DFT results

Task: estimate the HSEsol result for In5NAs3Sb (R3m).
Answer: electronic density of states near the Fermi level (within about 0.4 eV) 0.060 states/eV per atom

Task: estimate the vdW-DF3-opt1 result for a Pt2Au2Cu3(001) slab (P-1) (12.3 Å thick film).
Answer: electronic density of states near the Fermi level (within about 0.2 eV) 0.465 states/eV per atom